X₁-La₂SiO₅(010)/chalcopyrite AgInTe₂(001); r2SCAN+rVV10 with HSE06 band edges; valence offset (film less substrate) -2.05 eV; conduction offset (film less substrate) 3.39 eV